Computed values

| Crystal | Symmetry | System | Functional | Remark | Result |
|---|---|---|---|---|---|
| Cd2AuZn3 | R-3m, rhombohedral | under biaxial strain of +2% in the (0001) plane | DFT (r2SCAN) | doubtful | strain energy per atom 4.627 meV atom⁻¹ |
| TiO2(B) | C2/m, monoclinic | [001]–[010] shear strain: +6.75% | DFT (r2SCAN) | - | strain energy per atom 10.76 meV atom⁻¹; τ_shear 4.292 GPa |
| rhodochrosite (MnCO3) | R-3c | -1% uniaxial strain along [0001] | MACE-MPA-0 (machine-learned potential) | - | strain energy per atom 0.353 meV atom⁻¹; σ (uniaxial, tension positive) -1.029 GPa |
| TeO3 | R-3c, rhombohedral | -2.4% uniaxial deformation along [0001], cell otherwise fixed | PET-OMAD-S (machine-learned potential) | - | strain energy per atom 4.810 meV atom⁻¹; σ (uniaxial, tension positive) -5.241 GPa |
| As2S2Se | R-3m, rhombohedral | under biaxial strain of +1.5% in the (0001) plane | rev-vdW-DF2 | - | strain energy per atom 3.650 meV atom⁻¹; average in-plane stress (σ_xx + σ_yy)/2 (tensile > 0) 1.823 GPa |
| Ta3Cr2Mo4 | P-3m1, trigonal | +2.25% uniaxial deformation along [1-100], cell otherwise fixed | SevenNet-l3i5 (machine-learned potential) | - | strain energy per atom 6.289 meV atom⁻¹; σ (uniaxial, tension positive) 5.558 GPa |
| 4H hexagonal Ag | - | +2% uniaxial deformation along [11-20], cell otherwise fixed | GFN1-xTB (tight binding) | - | strain energy per atom 3.590 meV atom⁻¹; σ (uniaxial, tension positive) 2.712 GPa |
| AgCu | P4/mmm, tetragonal | uniaxial strain ε = +2% along [100] | EAM (force field) | - | strain energy per atom 3.046 meV atom⁻¹; σ (uniaxial, tension positive) 3.083 GPa |
| Nb8Au | I4/mmm | +1% biaxial strain in the (001) plane | GFN1-xTB (tight binding) | - | strain energy per atom 1.371 meV atom⁻¹; average in-plane stress (σ_xx + σ_yy)/2 (tensile > 0) 1.017 GPa |
| Nb2WSi3C6 | P3m1 | +1% uniaxial strain along [1-100] | PET-OMAD-S (machine-learned potential) | - | strain energy per atom 0.975 meV atom⁻¹; σ (uniaxial, tension positive) 2.600 GPa |
| Ti6O | P-31c, trigonal | (10-10) in-plane biaxial strain of +3.6%, no out-of-plane cell relaxation | SevenNet-0 (machine-learned potential) | - | strain energy per atom 32.96 meV atom⁻¹; average in-plane stress (σ_xx + σ_yy)/2 (tensile > 0) 8.805 GPa |
| Ta2Si | I4/mcm, tetragonal | uniaxial strain ε = -0.8% along [100] | PET-MAD-S 1.6 (machine-learned potential) | - | strain energy per atom 0.869 meV atom⁻¹; σ (uniaxial, tension positive) -2.138 GPa |
| Ti2Si5C7 | R3m, rhombohedral | under biaxial strain of -1.5% in the (0001) plane | MACE-MPA-0 (machine-learned potential) | - | strain energy per atom 6.980 meV atom⁻¹; average in-plane stress (σ_xx + σ_yy)/2 (tensile > 0) -6.665 GPa |
| SrPbCu4O6 | C2/m, monoclinic | uniaxial strain ε = -4.5% along [100] | DFT (r2SCAN) | - | strain energy per atom 19.92 meV atom⁻¹; σ (uniaxial, tension positive) -10.82 GPa |
| Y3ZrRh4 | P4/mmm, tetragonal | under biaxial strain of -1% in the (001) plane | PET-OMAD-S (machine-learned potential) | - | strain energy per atom 1.764 meV atom⁻¹; average in-plane stress (σ_xx + σ_yy)/2 (tensile > 0) -1.524 GPa |
| La5CoSn | P4/mmm, tetragonal | under biaxial strain of -3.6% in the (001) plane | DFT (r2SCAN) | - | strain energy per atom 17.94 meV atom⁻¹; average in-plane stress (σ_xx + σ_yy)/2 (tensile > 0) -2.684 GPa |
| chalcopyrite ZnSnAs2 | - | +2.4% uniaxial deformation along [110], cell otherwise fixed | DFT (r2SCAN) | - | strain energy per atom 4.977 meV atom⁻¹; σ (uniaxial, tension positive) 2.627 GPa |
| TiSn3S6Se2 | C2, monoclinic | under biaxial strain of +1.6% in the (100) plane | DFT (r2SCAN) | - | strain energy per atom 2.165 meV atom⁻¹; average in-plane stress (σ_xx + σ_yy)/2 (tensile > 0) 0.954 GPa |
| scheelite-type CaMoO4 | - | under biaxial strain of -1% in the (001) plane | SevenNet-0 (machine-learned potential) | - | strain energy per atom 1.169 meV atom⁻¹; average in-plane stress (σ_xx + σ_yy)/2 (tensile > 0) -1.410 GPa |
| FeTi2Si2 | P4/mbm, tetragonal | under biaxial strain of +1.5% in the (100) plane | PET-OMat-S (machine-learned potential) | - | strain energy per atom 4.597 meV atom⁻¹; average in-plane stress (σ_xx + σ_yy)/2 (tensile > 0) 3.389 GPa |
| RuGa2 | Fddd, orthorhombic | under biaxial strain of -0.5% in the (001) plane | DFT (PBEsol) | - | strain energy per atom 0.825 meV atom⁻¹; average in-plane stress (σ_xx + σ_yy)/2 (tensile > 0) -1.613 GPa |
| orthorhombic tridymite (SiO2) | C2221, orthorhombic | under biaxial strain of +0.8% in the (010) plane | DFT (PBEsol) | - | strain energy per atom 0.118 meV atom⁻¹; average in-plane stress (σ_xx + σ_yy)/2 (tensile > 0) 0.249 GPa |
| InAl5As3P3 | P3m1, trigonal | uniaxial strain ε = -1.5% along [11-20] | SevenNet-l3i5 (machine-learned potential) | - | strain energy per atom 1.458 meV atom⁻¹; σ (uniaxial, tension positive) -1.360 GPa |
| Pb4Ge3Sn | Cmm2, orthorhombic | under biaxial strain of +3% in the (100) plane | PET-OMat-S (machine-learned potential) | doubtful: it relaxed to a cell whose proportions differ from the given one's by over 8% | strain energy per atom 9.788 meV atom⁻¹; average in-plane stress (σ_xx + σ_yy)/2 (tensile > 0) 1.451 GPa |
| Os2PO5 | I41/amd | -1% uniaxial strain along [001] | DFT (r2SCAN) | doubtful | strain energy per atom 0.609 meV atom⁻¹ |
| ScIn3S6 | R-3, rhombohedral | under biaxial strain of +0.5% in the (10-10) plane | DFT (r2SCAN) | - | strain energy per atom 0.393 meV atom⁻¹; average in-plane stress (σ_xx + σ_yy)/2 (tensile > 0) 0.620 GPa |
| Ge3SSe3Te2 | P3m1, trigonal | under biaxial strain of -2.4% in the (0001) plane | r2SCAN+D3(BJ) | doubtful | strain energy per atom 9.521 meV atom⁻¹ |
| Ga6TeSe2S3 | P3m1 | +1.5% uniaxial strain along [1-100], other dimensions held | BEEF-vdW | doubtful: the cells may differ in a second way, such as a distortion that only some of them made, so their differences needn't come from the stated change | strain energy per atom 1.113 meV atom⁻¹ |
| 36H-SiC | P3m1, trigonal | (0001) in-plane biaxial strain of -2.25%, no out-of-plane cell relaxation | MEAM (force field) | - | strain energy per atom 20.41 meV atom⁻¹; average in-plane stress (σ_xx + σ_yy)/2 (tensile > 0) -14.56 GPa |
| Au8Ag | I4/mmm, tetragonal | +1% uniaxial deformation along [110], cell otherwise fixed | EAM (force field) | - | strain energy per atom 1.148 meV atom⁻¹; σ (uniaxial, tension positive) 2.108 GPa |
| Ti5Mo4 | P-3m1, trigonal | under biaxial strain of +1.2% in the (10-10) plane | EAM (force field) | - | strain energy per atom 4.168 meV atom⁻¹; average in-plane stress (σ_xx + σ_yy)/2 (tensile > 0) 3.318 GPa |
| alpha-Al4SiC4 | - | +2% uniaxial deformation along [0001], cell otherwise fixed | DFT (r2SCAN) | - | strain energy per atom 5.400 meV atom⁻¹; σ (uniaxial, tension positive) 7.634 GPa |